ωB97X-D3(BJ) run on product complex of the gas-phase protolysis MgCp2 + HCOOH → Mg(HCOO)Cp + CpH, singlet finished: entropy at 298 K and 1 bar relative to the separated reactants = -138.5 J/(mol K), total Hirshfeld charge on the first reactant's atoms = 0.31 e
ωB97X-D3(BJ) run on intermediate complex in the ligand exchange Ta(CH3)3Cl2 + Zn(C2H5)2 → Ta(C2H5)(CH3)2Cl2 + Zn(C2H5)(CH3) in the gas phase, singlet, with both the old and the new bonds, off the path finished: entropy at 298 K and 1 bar relative to the separated reactants = -194.4 J/(mol K), Cl-Zn distance (additional bond between the two reactants) = 2.29 Å, Cl-Zn Mayer bond order (additional bond between the two reactants) = 0.64, total Hirshfeld charge on the first reactant's atoms = -0.13 e
ωB97X-D3(BJ) run on exit-channel complex of the gas-phase Ta(CH3O)5 + OH → Ta(CH3O)4(HCHO) + H2O abstraction, doublet finished: entropy at 298 K and 1 bar relative to the separated reactants = -148.2 J/(mol K), Ta-O distance (additional bond between the two reactants) = 2.36 Å, Ta-O Mayer bond order (additional bond between the two reactants) = 0.36, total Hirshfeld charge on the first reactant's atoms = 0.00 e, net spin population on the first reactant's atoms = 0.97
ωB97X-D3(BJ) run on product complex of the gas-phase abstraction Al(N(CH3)2)3 + O → Al(CH3NCH2)(N(CH3)2)2 + OH, triplet finished: entropy at 298 K and 1 bar relative to the separated reactants = -99.8 J/(mol K), Al-O distance (additional bond between the two reactants) = 1.72 Å, Al-O Mayer bond order (additional bond between the two reactants) = 1.18, total Hirshfeld charge on the first reactant's atoms = 0.43 e, net spin population on the first reactant's atoms = 1.99
ωB97X-D3(BJ) run on gas-phase SnH2(CH3)2···AlH3 adduct formed prior to ligand exchange to SnH3(CH3) and AlH2(CH3), singlet finished: entropy at 298 K and 1 bar relative to the separated reactants = -119.1 J/(mol K), Sn-Al distance (additional bond between the two reactants) = 3.09 Å, Sn-Al Mayer bond order (additional bond between the two reactants) = 0.20, H-Al distance (additional bond between the two reactants) = 1.85 Å, H-Al Mayer bond order (additional bond between the two reactants) = 0.29, total Hirshfeld charge on the first reactant's atoms = 0.21 e
ωB97X-D3(BJ) run on complex of Ir(CH3)F5 with In(CH3)2F formed when IrF6 and In(CH3)3 exchange ligands in the gas phase, quartet finished: entropy at 298 K and 1 bar relative to the separated reactants = -115.2 J/(mol K), F-In distance (shorter additional bond between the two reactants) = 2.10 Å, F-In Mayer bond order (shorter additional bond between the two reactants) = 0.42, F-In distance (longer additional bond between the two reactants) = 2.27 Å, F-In Mayer bond order (longer additional bond between the two reactants) = 0.24, total Hirshfeld charge on the first reactant's atoms = -0.73 e
ωB97X-D3(BJ) run on product complex of the gas-phase abstraction Ti(N(CH3)2)2Cl2 + NH2 → Ti(CH3NCH2)(N(CH3)2)Cl2 + NH3, doublet finished: entropy at 298 K and 1 bar relative to the separated reactants = -137.7 J/(mol K), Ti-N distance (additional bond between the two reactants) = 2.35 Å, Ti-N Mayer bond order (additional bond between the two reactants) = 0.31, total Hirshfeld charge on the first reactant's atoms = -0.06 e, net spin population on the first reactant's atoms = 0.99
ωB97X-D3(BJ) run on gas-phase SnH(CH3)3···AlH3 adduct formed prior to ligand exchange to SnH2(CH3)2 and AlH2(CH3), singlet finished: entropy at 298 K and 1 bar relative to the separated reactants = -116.4 J/(mol K), Sn-Al distance (additional bond between the two reactants) = 3.09 Å, Sn-Al Mayer bond order (additional bond between the two reactants) = 0.21, H-Al distance (additional bond between the two reactants) = 1.83 Å, H-Al Mayer bond order (additional bond between the two reactants) = 0.32, total Hirshfeld charge on the first reactant's atoms = 0.22 e
ωB97X-D3(BJ) run on complex between the products NiBrCl and HCl of the gas-phase NiCl2 + HBr protolysis, triplet finished: entropy at 298 K and 1 bar relative to the separated reactants = -104.4 J/(mol K), total Hirshfeld charge on the first reactant's atoms = 0.11 e, net spin population on the first reactant's atoms = 1.88
ωB97X-D3(BJ) run on reactant complex of the gas-phase protolysis Ir(MeCp)(chd) + HBr → Ir(chd)Br + MeCpH, singlet; MeCpH: 1-methylcyclopentadiene, chd: 1,3-cyclohexadiene finished: entropy at 298 K and 1 bar relative to the separated reactants = -136.1 J/(mol K), total Hirshfeld charge on the first reactant's atoms = 0.06 e
ωB97X-D3(BJ) run on reactant complex of the gas-phase abstraction Ti(CH3CH(CH3)O)4 + OH → Ti(CH3CH(CH2)O)(CH3CH(CH3)O)3 + H2O, doublet finished: entropy at 298 K and 1 bar relative to the separated reactants = -122.6 J/(mol K), Ti-O distance (additional bond between the two reactants) = 1.83 Å, Ti-O Mayer bond order (additional bond between the two reactants) = 1.07, total Hirshfeld charge on the first reactant's atoms = 0.22 e, net spin population on the first reactant's atoms = 1.00
ωB97X-D3(BJ) run on the product complex of the gas-phase abstraction Nb(CH3O)5 + OH → Nb(CH3O)4(HCHO) + H2O, doublet finished: entropy at 298 K and 1 bar relative to the separated reactants = -148.0 J/(mol K), Nb-O distance (additional bond between the two reactants) = 2.41 Å, Nb-O Mayer bond order (additional bond between the two reactants) = 0.37, total Hirshfeld charge on the first reactant's atoms = 0.03 e, net spin population on the first reactant's atoms = 0.97
ωB97X-D3(BJ) run on pre-reaction complex for the gas-phase abstraction reaction IrH(PF3)4 + Cl → Ir(PF3)4 + HCl, doublet finished: entropy at 298 K and 1 bar relative to the separated reactants = -122.8 J/(mol K), Ir-Cl distance (additional bond between the two reactants) = 2.80 Å, Ir-Cl Mayer bond order (additional bond between the two reactants) = 0.40, P-Cl distance (additional bond between the two reactants) = 3.09 Å, P-Cl Mayer bond order (additional bond between the two reactants) = 0.12, total Hirshfeld charge on the first reactant's atoms = 0.32 e
ωB97X-D3(BJ) run on product complex of the gas-phase silylation Hf(N(CH3)2)3Cp + SiH4 → Hf(N(CH3)2)2(SiH3)Cp + HN(CH3)2, singlet finished: entropy at 298 K and 1 bar relative to the separated reactants = -165.6 J/(mol K), total Hirshfeld charge on the first reactant's atoms = 0.20 e
ωB97X-D3(BJ) run on the reactant complex of the gas-phase abstraction Ta(CH3)3Cl2 + H → Ta(CH2)(CH3)2Cl2 + H2, doublet finished: entropy at 298 K and 1 bar relative to the separated reactants = -55.8 J/(mol K), total Hirshfeld charge on the first reactant's atoms = -0.02 e, net spin population on the first reactant's atoms = 0.04
ωB97X-D3(BJ) run on reactant complex (RC) of the protolysis Ga(CH3)2(NH2)(g) + NH3(g) → Ga(CH3)(NH2)2(g) + CH4(g), singlet finished: entropy at 298 K and 1 bar relative to the separated reactants = -136.3 J/(mol K), total Hirshfeld charge on the first reactant's atoms = -0.25 e